At the WC level, zinc-blende ZnS (+3% biaxial strain parallel to (001), zero out-of-plane strain) shows a hole mass (harmonic mean over directions) of 0.363 m_e. When unstrained ZnS (zincblende, F-43m) is measured, the hole mass is 0.59 m_e (300 K).
At the GLLB-SC level, wurtzite SiGe [P63mc] (-1.6% biaxial strain in the (0001) plane) shows a hole mass (harmonic mean over directions) of 0.202 m_e.
According to GGA-PBEsol, ScGaN₂ [No. 166] (remark: doubtful) has a hole mass (harmonic mean over directions) of 0.684 m_e.
According to revTPSS, zinc-blende CdS [F-43m] has a hole mass (harmonic mean over directions) of 0.309 m_e. In experiments on CdS (P63mc), the hole mass is 0.8 m_e (density-of-states).
According to GGA-PBE, AlBAs₂ [No. 156] (remark: doubtful: the gap is so narrow that the bands may be inverted) has a hole mass (harmonic mean over directions) of 0.216 m_e.
At the GGA-PBEsol level, Rb₄I₃Br [No. 221] shows a hole mass (harmonic mean over directions) of 1.081 m_e, a shear modulus (Hill average) of 5.61 GPa, a Young's modulus (Hill average) of 14.49 GPa, a highest zone-centre vibration of the computed cell of 86.13 cm⁻¹, an energy of mixing from RbI and RbBr in the Fm-3m structure of 11.20 meV/atom and a Poisson's ratio (Hill average) of 0.292.
According to GGA-PBEsol, cubic boron phosphide ((001) in-plane biaxial strain of -1.2%) has a hole mass (harmonic mean over directions) of 0.276 m_e, an energy relative to the unstrained cell of 4.540 meV/atom and a mean in-plane stress, positive in tension of -4.879 GPa.
According to GLLB-SC, zinc-blende cuprous chloride [No. 216] has a hole mass (harmonic mean over directions) of 1.064 m_e. Measurements on it find a hole mass of 2 m_e (from emission band temperature shift, exciton-electron collision emission).
At the revPBE level, BAlN2 [R-3m] shows a hole mass (harmonic mean over directions) of 0.682 m_e.
According to DFT-LDA, TiSiC₂ [No. 156] (uniaxial strain ∥ [112̄0]: +2.25%, transverse dimensions constant) (remark: doubtful: the k-points may have missed a band edge, or a crossing of bands) has a hole mass (harmonic mean over directions) of 0.406 m_e.
At the PBE+D3(BJ) level, InAlP₂ [No. 115] ((100) in-plane biaxial strain of +2.4%) shows a hole mass (harmonic mean over directions) of 0.252 m_e, an energy relative to the unstrained cell of 12.10 meV/atom and a mean in-plane stress, positive in tension of 3.449 GPa.
At the GGA-PBEsol level, CaCN₂ (calcium cyanamide) [No. 166] ((0001) in-plane biaxial strain of +0.8%) shows a hole mass (harmonic mean over directions) of 0.827 m_e, a shear modulus (Hill average) of 19.60 GPa, a Young's modulus (Hill average) of 53.89 GPa, an elastic constant C11 of 99.81 GPa and an elastic constant C12 of 35.55 GPa.
According to DFT-LDA, rock-salt zinc(II) oxide [No. 225] has a hole mass (harmonic mean over directions) of 0.737 m_e, a shear modulus (Hill average) of 76.09 GPa, a Young's modulus (Hill average) of 203.6 GPa, an elastic constant C11 of 289.0 GPa and an elastic constant C12 of 169.1 GPa. In experiments on ZnO (P63mc), the Young's modulus is 123.6 GPa (single crystal, 298 K). In experiments on ZnO (wurtzite, P63mc), the hole mass is 0.59 m_e. In experiments on ZnO (zincite, P63mc), the shear modulus is 46.3 GPa (single crystal, 298 K, constant electric field).
According to PBE+D3(BJ), zinc-blende boron arsenide (under an applied pressure of 12 GPa) has a hole mass (harmonic mean over directions) of 0.234 m_e.
According to GGA-PBEsol, Al₂GaN₃ [No. 139] has a hole mass (harmonic mean over directions) of 0.723 m_e.
At the WC level, Cs₃KF₄ [No. 221] shows a hole mass (harmonic mean over directions) of 1.658 m_e.
According to GGA-PBE, In₂AlPAs₂ [No. 119] has a hole mass (harmonic mean over directions) of 0.092 m_e.
At the PBE+D4 level, RbNa₃Br₄ [No. 221] shows a hole mass (harmonic mean over directions) of 1.126 m_e and an energy of mixing from NaBr and RbBr in the Fm-3m structure of 80.01 meV/atom.
At the r²SCAN+rVV10 level, InBPSb [R3m] (+3% biaxial strain in the (0001) plane) shows a hole mass (harmonic mean over directions) of 0.132 m_e, an energy relative to the unstrained cell of 19.58 meV/atom and a mean in-plane stress, positive in tension of 4.629 GPa.
According to PBE+D3(BJ), CaF₂ (calcium fluoride) [No. 225] ((001) in-plane biaxial strain of -3%) has a hole mass (harmonic mean over directions) of 1.868 m_e, an energy relative to the unstrained cell of 15.56 meV/atom and a mean in-plane stress, positive in tension of -5.869 GPa.
According to GGA-PBEsol, AlN (aluminum nitride) (+4.5% biaxial strain parallel to (0001), zero out-of-plane strain) has a hole mass (harmonic mean over directions) of 0.600 m_e, an energy relative to the unstrained cell of 61.51 meV/atom and a mean in-plane stress, positive in tension of 19.08 GPa.
According to GGA-PBEsol, hexagonal sodium antimonide [No. 194] has a hole mass (harmonic mean over directions) of 0.179 m_e, a shear modulus (Hill average) of 12.71 GPa, a Young's modulus (Hill average) of 31.60 GPa, an elastic constant C11 of 43.31 GPa, an elastic constant C12 of 15.51 GPa and an elastic constant C13 of 4.67 GPa.
According to revPBE+D3(BJ), Al₃PSb₂ [No. 119] ([001], [100] shear strain component = +1.12%) has a hole mass (harmonic mean over directions) of 0.217 m_e.
According to SCAN, BaS3 [P-421m] has a hole mass (harmonic mean over directions) of 0.957 m_e.
According to GLLB-SC, ScAl₂N₃ [No. 156] (uniaxial strain ∥ [0001]: +3%, transverse dimensions constant) (remark: doubtful) has a hole mass (harmonic mean over directions) of 1.248 m_e.
At the revPBE+D3(BJ) level, ZnTe (zinc telluride) (-3.6% biaxial strain parallel to (001), zero out-of-plane strain) shows a hole mass (harmonic mean over directions) of 0.211 m_e, an energy relative to the unstrained cell of 27.51 meV/atom and a mean in-plane stress, positive in tension of -4.818 GPa. In experiments on unstrained ZnTe (F-43m), the hole mass is 0.68 m_e.
According to DFT-LDA, beta-cristobalite SiO2 [I-42d] (at 4 GPa) (remark: doubtful) has a hole mass (harmonic mean over directions) of 5.527 m_e.
According to DFT-LDA, B4PAsSb2 [I-42m] has a hole mass (harmonic mean over directions) of 0.238 m_e.
According to r²SCAN, BN [F-43m] (at 2 GPa) has a hole mass (harmonic mean over directions) of 0.502 m_e.
According to GGA-PBEsol, hexagonal lithium phosphide has a hole mass (harmonic mean over directions) of 0.651 m_e, a shear modulus (Hill average) of 35.73 GPa, a Young's modulus (Hill average) of 83.18 GPa, an elastic constant C11 of 102.9 GPa and an elastic constant C12 of 22.34 GPa.
At the WC level, Cd₂SSe [No. 115] ((001) in-plane biaxial strain of -1.6%) shows a hole mass (harmonic mean over directions) of 0.172 m_e.
According to AM05, ZrSnS₄ [No. 82] (remark: doubtful) has a hole mass (harmonic mean over directions) of 1.252 m_e.